Task: estimate the PBE0-D3(BJ)//ωB97X-D3(BJ) result for the gas-phase dissociative ionization e⁻ + WCl3(OH) → WCl2(OH) + Cl⁺ + 2 e⁻ (remark: not checked against measurements).
Answer: thermodynamic threshold energy at 0 K 16.74 eV

Task: estimate the r2SCAN-D4//ωB97X-D3(BJ) result for electron-impact dissociative attachment of PbI₂ gas forming PbI and I⁻ (remark: not checked against measurements).
Answer: thermodynamic threshold energy at 0 K -0.66 eV

Task: estimate the B2GP-PLYP-D3(BJ)//ωB97X-D3(BJ) result for WBr₅⁺ formation from gas-phase WBr₆ (e⁻ + WBr₆ → WBr₅⁺ + Br + 2e⁻) (remark: not checked against measurements).
Answer: thermodynamic threshold energy at 0 K 9.68 eV

Q: What does PBE0-D3(BJ)//ωB97X-D3(BJ) give for the gas-phase dissociative electron attachment e⁻ + Hf(EtCp)(NMe2)2 → Hf(EtCp)(NMe2)⁻ + NMe2 (remark: not checked against measurements)?
A: The thermodynamic threshold energy at 0 K is 3.62 eV.

Task: estimate the r2SCAN-D4//ωB97X-D3(BJ) result for MnH(CO)₄⁻ formation from gaseous MnH(CO)₅ by electron-induced dipolar dissociation with loss of CO⁺ (remark: not checked against measurements).
Answer: thermodynamic threshold energy at 0 K 13.36 eV

Q: What does B2GP-PLYP-D3(BJ)//ωB97X-D3(BJ) give for electron-impact dissociative attachment of NiOF gas forming NiO and F⁻ (remark: not checked against measurements; the double hybrid and the other functionals disagree; spin-contaminated)?
A: The thermodynamic threshold energy at 0 K is 2.24 eV.

Task: estimate the CCSD(T)//ωB97X-D3(BJ) result for electron-impact ion-pair formation from gas-phase TaF₃Cl₂ giving TaF₃Cl⁺ and Cl⁻ (remark: not checked against measurements).
Answer: thermodynamic threshold energy at 0 K 8.12 eV

Task: estimate the r2SCAN-D4//ωB97X-D3(BJ) result for the gas-phase ion-pair formation e⁻ + NiCl2(NHMe2) → NiCl(NHMe2)⁺ + Cl⁻ + e⁻ (remark: not checked against measurements; an electronic state is unsure).
Answer: thermodynamic threshold energy at 0 K 7.43 eV

Task: estimate the r2SCAN-D4//ωB97X-D3(BJ) result for the gas-phase dissociative electron attachment e⁻ + tBuSH → StBu + H⁻ (parent molecule: tert-butanethiol) (remark: not checked against measurements).
Answer: thermodynamic threshold energy at 0 K 2.94 eV

Task: estimate the B2GP-PLYP-D3(BJ)//ωB97X-D3(BJ) result for the gas-phase dissociative electron attachment e⁻ + HfCp2Me → HfCp2⁻ + CH3 (remark: not checked against measurements).
Answer: thermodynamic threshold energy at 0 K 3.02 eV

Task: estimate the B2GP-PLYP-D3(BJ)//ωB97X-D3(BJ) result for gas-phase dissociative attachment (e + P(CF₃)₃ → CF₃ + P(CF₃)₂⁻) (remark: not checked against measurements).
Answer: thermodynamic threshold energy at 0 K 0.08 eV

Task: estimate the r2SCAN-D4//ωB97X-D3(BJ) result for the gas-phase dissociative ionization e⁻ + hmds → (CH3)2SiNSi(CH3)3⁺ + CH3 + 2 e⁻ (parent molecule: bis(trimethylsilyl)aminyl radical) (remark: not checked against measurements).
Answer: thermodynamic threshold energy at 0 K 9.09 eV

Q: What does PBE0-D3(BJ)//ωB97X-D3(BJ) give for the gas-phase dissociative electron attachment e⁻ + GaMe2(OH2) → GaMe(OH2) + CH3⁻ (remark: not checked against measurements)?
A: The thermodynamic threshold energy at 0 K is 1.61 eV.

Q: What does PBE0-D3(BJ)//ωB97X-D3(BJ) give for dissociative electron capture by Ru(C₂H₄) in the gas phase to form Ru⁻ and C₂H₄ (remark: not checked against measurements; an atom's spin-orbit lowering may be too small)?
A: The thermodynamic threshold energy at 0 K is 0.78 eV.

Task: estimate the B2GP-PLYP-D3(BJ)//ωB97X-D3(BJ) result for the gas-phase dissociative ionization e⁻ + BH2(NHtBu) → BH2⁺ + NHtBu + 2 e⁻ (remark: not checked against measurements).
Answer: thermodynamic threshold energy at 0 K 13.99 eV

Task: estimate the PBE0-D3(BJ)//ωB97X-D3(BJ) result for the gas-phase dissociative ionization e⁻ + GeH3(OtBu) → GeH3⁺ + OtBu + 2 e⁻ (remark: not checked against measurements).
Answer: thermodynamic threshold energy at 0 K 11.55 eV

Task: estimate the B2GP-PLYP-D3(BJ)//ωB97X-D3(BJ) result for the gas-phase dissociative electron attachment e⁻ + Ti(NH2)3 → Ti(NH2)2⁻ + NH2 (remark: not checked against measurements; spin-contaminated).
Answer: thermodynamic threshold energy at 0 K 3.79 eV

Task: estimate the r2SCAN-D4//ωB97X-D3(BJ) result for electron-impact ion-pair formation from gas-phase SiCl₂(NCO) giving SiCl(NCO)⁺ and Cl⁻ (remark: not checked against measurements).
Answer: thermodynamic threshold energy at 0 K 8.68 eV

Q: What does CCSD(T)//ωB97X-D3(BJ) give for Ga(OH₂)⁺ formation from gas-phase GaH(OH₂) (e⁻ + GaH(OH₂) → Ga(OH₂)⁺ + H + 2e⁻) (remark: not checked against measurements)?
A: The thermodynamic threshold energy at 0 K is 8.00 eV.

Q: What does ωB97M-V//ωB97X-D3(BJ) give for the gas-phase dissociative ionization e⁻ + SeH(OMe) → SeH + OCH3⁺ (rearranged) + 2 e⁻ (remark: not checked against measurements)?
A: The thermodynamic threshold energy at 0 K is 9.24 eV.

Q: What does ωB97M-V//ωB97X-D3(BJ) give for the gas-phase dissociative electron attachment e⁻ + IrCl(CO)2 → IrCl(CO)⁻ + CO (remark: not checked against measurements)?
A: The thermodynamic threshold energy at 0 K is -0.90 eV.

Q: What does r2SCAN-D4//ωB97X-D3(BJ) give for the gas-phase dissociative electron attachment e⁻ + ZrCp(NMe2)2 → ZrCp(NMe2)⁻ + NMe2 (remark: not checked against measurements; a ground state's spin is unsure)?
A: The thermodynamic threshold energy at 0 K is 3.19 eV.

Task: estimate the ωB97M-V//ωB97X-D3(BJ) result for the gas-phase dissociative ionization e⁻ + In(Me-amd) → In + Me-amd⁺ (rearranged) + 2 e⁻ (Me-amd: N,N'-dimethylacetamidinato) (remark: not checked against measurements).
Answer: thermodynamic threshold energy at 0 K 11.39 eV

Task: estimate the r2SCAN-D4//ωB97X-D3(BJ) result for the gas-phase dissociative ionization e⁻ + SnCl2(NEtMe) → SnCl2⁺ + NEtMe + 2 e⁻ (remark: not checked against measurements).
Answer: thermodynamic threshold energy at 0 K 10.90 eV

Q: What does ωB97M-V//ωB97X-D3(BJ) give for the gas-phase dissociative electron attachment e⁻ + Al(MeCp)Me2 → Al(MeCp)Me + CH3⁻ (remark: not checked against measurements)?
A: The thermodynamic threshold energy at 0 K is 3.34 eV.

Q: What does B2GP-PLYP-D3(BJ)//ωB97X-D3(BJ) give for SOCl⁺ formation from gas-phase SO₂Cl (e⁻ + SO₂Cl → SOCl⁺ + O + 2e⁻) (remark: not checked against measurements)?
A: The thermodynamic threshold energy at 0 K is 13.05 eV.

Task: estimate the r2SCAN-D4//ωB97X-D3(BJ) result for the gas-phase dissociative ionization e⁻ + Zn(acac)2 → Zn(acac) + acac⁺ (rearranged) + 2 e⁻ (acac: acetylacetonato) (remark: not checked against measurements).
Answer: thermodynamic threshold energy at 0 K 12.62 eV

Q: What does B2GP-PLYP-D3(BJ)//ωB97X-D3(BJ) give for the gas-phase EI fragmentation pathway FeI(CO)₄ + e⁻ → [FeI(CO)₃]⁺ + CO + 2e⁻ (remark: not checked against measurements; a ground state's spin is unsure)?
A: The thermodynamic threshold energy at 0 K is 9.91 eV.

Task: estimate the ωB97M-V//ωB97X-D3(BJ) result for the gas-phase dissociative electron attachment e⁻ + Ta(tBu)Cl4 → Ta(tBu)Cl3⁻ (rearranged) + Cl (remark: not checked against measurements).
Answer: thermodynamic threshold energy at 0 K 2.14 eV

Q: What does PBE0-D3(BJ)//ωB97X-D3(BJ) give for the gas-phase dissociative electron attachment e⁻ + Hf(NH2)(NMe2)2 → Hf(NMe2)2 + NH2⁻ (remark: not checked against measurements)?
A: The thermodynamic threshold energy at 0 K is 3.79 eV.

Q: What does B2GP-PLYP-D3(BJ)//ωB97X-D3(BJ) give for the gas-phase dissociative electron attachment e⁻ + Mo(NtBu)2Cl → Mo(NtBu)2⁻ + Cl (remark: not checked against measurements; spin-contaminated)?
A: The thermodynamic threshold energy at 0 K is 3.70 eV.

Q: What does r2SCAN-D4//ωB97X-D3(BJ) give for the gas-phase dissociative electron attachment e⁻ + InFBr → InF⁻ + Br (remark: not checked against measurements)?
A: The thermodynamic threshold energy at 0 K is 1.16 eV.